Computed values

When SiBAsO$_6$ (No. 1) is calculated with r2SCAN+rVV10, the net spin moment is 0.00 Bohr magnetons per atom. We ran r2SCAN+rVV10 on the yttrium copper aluminum phosphide YCuAlP (No. 129) and found that its mass density is 4.73 g/cm^3, its E$_{hull}$ (compound itself excluded from the hull) is 399 meV per atom, its cohesive energy is 4.60 eV atom⁻¹ and its total density of states (TDOS) at E$_F$ is 0.40 per eV per atom. When Ga$_5$As$_4$P (No. 20) is calculated with r2SCAN+rVV10, the net spin moment is 0.00 Bohr magnetons per atom. We ran DFT (r2SCAN) on the thallium titanium oxide Tl$_4$TiO$_4$ (No. 2) and found that its E$_{form}$ is -1.57 eV atom⁻¹. When Au$_2$Al intermetallic (No. 62) is calculated with DFT (r2SCAN), the E$_{form}$ is -0.27 eV atom⁻¹. Experiment gives Au2Al (phase not stated) a formation enthalpy of -25 kcal/mol (298 K). We ran DFT (r2SCAN) on Nb$_3$W$_3$Mn$_7$ intermetallic (No. 160) and found that its G-modulus is 111 GPa and its tensile modulus is 268 GPa. We ran DFT (PBEsol) on VRh$_2$Be intermetallic (No. 225) and found that its cell volume per atom is 12.1 Å^3/atom. We ran hybrid DFT (HSE06) on the copper niobium sulfide Cu$_3$NbS$_4$ (No. 82) and found that its computed energy gap is 2.14 eV.